Compound	Symmetry	Case	Theory	Result	experiment
YMnFeO5 (yttrium manganese iron oxide)	No. 55	transition: Curie	HSE06 fit to orders	TC^MFA (HSE06 total-energy mapping) 203 K; Curie–Weiss temperature ΘCW from a spin-model fit to HSE06 energies of magnetic orders -143 K; HSE06 spin-wave bandwidth from exchange constants fitted to magnetic orderings 46 meV; HSE06 spin wave stiffness coefficient from exchange constants fitted to spin configurations 63 meV Å²	-
Li3CrO4	Pmn21	transition: Curie	HSE06 fit to orders	TC^MFA (HSE06 total-energy mapping) 2 K; Curie–Weiss temperature ΘCW from a spin-model fit to HSE06 energies of magnetic orders 2 K; HSE06 spin-wave bandwidth from exchange constants fitted to magnetic orderings 2 meV; HSE06 spin wave stiffness coefficient from exchange constants fitted to spin configurations 4 meV Å²	-
NbV3O8 (niobium vanadium oxide)	No. 65	transition: Curie	HSE06 fit to orders	TC^MFA (HSE06 total-energy mapping) 87 K; Curie–Weiss temperature ΘCW from a spin-model fit to HSE06 energies of magnetic orders 68 K	-
MnFeGaO4	Imma	transition: Curie	HSE06 fit to orders	TC^MFA (HSE06 total-energy mapping) 425 K; Curie–Weiss temperature ΘCW from a spin-model fit to HSE06 energies of magnetic orders -529 K; HSE06 spin-wave bandwidth from exchange constants fitted to magnetic orderings 55 meV	-
VO2 (vanadium dioxide)	No. 5	transition: Curie	HSE06 fit to orders	TC^MFA (HSE06 total-energy mapping) 77 K; Curie–Weiss temperature ΘCW from a spin-model fit to HSE06 energies of magnetic orders 76 K; HSE06 spin-wave bandwidth from exchange constants fitted to magnetic orderings 73 meV; HSE06 spin wave stiffness coefficient from exchange constants fitted to spin configurations 34 meV Å²	VO2 (rutile, P42/mnm): Curie-Weiss temperature = -720 K (magnetic susceptibility)
Cu11Mn13O32	R3	transition: Curie	HSE06 fit to orders	TC^MFA (HSE06 total-energy mapping) 177 K; Curie–Weiss temperature ΘCW from a spin-model fit to HSE06 energies of magnetic orders 45 K; HSE06 spin-wave bandwidth from exchange constants fitted to magnetic orderings 58 meV; HSE06 spin wave stiffness coefficient from exchange constants fitted to spin configurations 60 meV Å²	-
Ni2FeO2(BO3)	Pbam	transition: Curie	HSE06 fit to orders	TC^MFA (HSE06 total-energy mapping) 292 K; Curie–Weiss temperature ΘCW from a spin-model fit to HSE06 energies of magnetic orders -94 K	Curie-Weiss temperature = -832 K